Relaxed structures from a DFT study of Sc on Al's site next to a vacancy of Al in AlN (P63mc)

They can include metastable forms, forms that only their symmetry keeps from distorting, and reference structures, such as a clean host or a free molecule. Many lattices were held, and may come from another functional. Learned potentials proposed many of the starting structures, and made any amorphous part.

A supercell with the defect (78 Al, 80 N and 1 Sc atoms, charge -2, net moment 1 μB), relaxed in HSE06:
159
Lattice="-12.4285 0 0 6.2142 -5.3817 9.9579 -1.5536 13.4542 0" pbc="T T T"
Al -12.415 1.788 0.009
Al -9.316 1.793 0.001
Al -10.874 4.485 0.001
Al -7.773 4.494 0.006
Al -4.668 4.503 0.015
Al -1.541 4.502 0.018
Al -12.419 7.19 0.03
Al -9.325 7.178 0.007
Al -6.223 7.184 0.008
Al -3.105 7.176 0.009
Al -10.877 9.857 0.026
Al -4.663 9.862 0
Al -1.539 9.857 0.023
N -3.1 1.797 1.845
N -10.876 -0.899 1.883
N -7.76 -0.899 1.877
N -4.661 -0.91 1.89
N -1.556 -0.908 1.898
N -9.318 1.788 1.903
N -6.222 1.8 1.894
N 0.013 1.794 1.911
N -10.87 4.476 1.897
N -7.773 4.488 1.903
N -4.672 4.494 1.912
N -1.54 4.486 1.908
N -9.325 7.166 1.883
N -6.223 7.177 1.906
N -3.11 7.17 1.902
N 0.006 7.179 1.922
N -10.885 9.854 1.92
N -7.769 9.871 1.878
N -4.668 9.859 1.892
N -1.546 9.861 1.917
Al -4.648 0.899 2.436
Al -10.869 11.643 2.446
Al -10.87 0.886 2.492
Al -7.76 0.889 2.483
Al -1.564 0.901 2.452
Al -9.319 3.583 2.493
Al -6.22 3.588 2.487
Al -3.107 3.577 2.455
Al 0.006 3.587 2.494
Al -10.865 6.278 2.493
Al -7.782 6.288 2.512
Al -4.668 6.285 2.501
Al -1.552 6.279 2.499
Al -6.232 8.975 2.504
Al -3.112 8.969 2.492
Al -7.767 11.65 2.484
Al -4.665 11.653 2.481
Al -1.553 11.659 2.481
Al -9.321 8.966 2.558
Al 0.009 8.97 2.637
N -9.319 -1.531 4.312
N -9.169 8.884 4.347
N -6.203 -1.795 4.387
N -3.111 -1.791 4.386
N -0.02 -1.772 4.372
N -7.755 0.9 4.385
N -4.659 0.892 4.362
N -1.561 0.904 4.369
N 1.549 0.897 4.395
N -9.316 3.566 4.391
N -6.212 3.581 4.386
N -3.12 3.57 4.367
N 0.002 3.581 4.394
N -7.76 6.241 4.403
N -1.591 6.224 4.38
N 1.569 6.245 4.375
N -4.668 6.278 4.396
N -6.196 8.973 4.393
N -3.17 8.967 4.374
N -0.181 8.873 4.472
Al -0.012 7.121 4.942
Al -1.616 9.872 4.946
Al -7.712 -0.89 5.014
Al -4.661 -0.898 4.969
Al -1.568 -0.887 4.969
Al 1.502 -0.897 5.015
Al -9.315 1.778 4.982
Al -6.2 1.794 4.966
Al -3.116 1.788 4.96
Al -0.009 1.791 4.97
Al -7.766 4.472 4.982
Al -4.66 4.484 4.964
Al -1.57 4.458 4.971
Al 1.563 4.475 4.982
Al -9.328 7.21 4.975
Al -6.23 7.182 4.976
Al -3.104 7.18 4.968
Al -7.794 9.84 4.977
Al -4.68 9.868 4.984
N -0.17 -3.469 6.825
N 0.015 6.961 6.82
N -6.163 -3.582 6.884
N -3.131 -3.579 6.884
N -4.663 -0.89 6.875
N -1.581 -0.855 6.873
N 1.544 -0.884 6.899
N -7.73 -0.847 6.893
N -6.201 1.807 6.87
N -3.122 1.793 6.867
N -0.004 1.79 6.872
N 3.117 1.782 6.886
N -1.576 4.438 6.872
N 1.578 4.434 6.881
N -7.761 4.47 6.883
N -4.66 4.486 6.868
N -9.314 7.16 6.892
N -6.21 7.17 6.885
N -3.101 7.179 6.877
N 3.278 -3.465 7.167
Sc 0.062 9.004 7.18
Al -6.212 -1.805 7.472
Al -3.112 -1.788 7.462
Al -0.037 -1.754 7.475
Al 3.145 -1.734 7.507
Al -7.744 0.919 7.482
Al -4.664 0.895 7.468
Al -1.567 0.916 7.466
Al 1.55 0.907 7.476
Al -6.204 3.592 7.471
Al -3.123 3.577 7.468
Al -0.001 3.583 7.46
Al 3.123 3.571 7.479
Al -1.554 6.236 7.451
Al 1.577 6.231 7.462
Al -7.767 6.27 7.466
Al -4.655 6.277 7.463
Al -9.267 8.981 7.464
Al -6.209 8.968 7.47
Al -3.135 8.987 7.461
N -4.645 -4.487 9.374
N -1.56 -4.483 9.364
N 1.531 -4.498 9.395
N 4.718 -4.515 9.399
N -6.21 -1.793 9.377
N -3.106 -1.79 9.368
N -0.007 -1.777 9.377
N 3.11 -1.716 9.418
N -4.664 0.898 9.368
N -1.557 0.905 9.365
N 1.546 0.916 9.374
N 4.675 0.917 9.382
N -6.206 3.587 9.366
N -3.116 3.584 9.364
N -0.003 3.587 9.359
N 3.116 3.585 9.379
N -7.757 6.26 9.37
N -4.656 6.269 9.368
N -1.557 6.265 9.35
N 1.561 6.265 9.367
Al 3.115 -3.583 9.813
Al 0.01 -3.592 9.94
Al -6.212 7.171 9.946
Al -3.097 7.174 9.938
Al -0.001 7.18 9.934
Al -1.56 4.482 9.956
Al 3.115 7.164 9.955
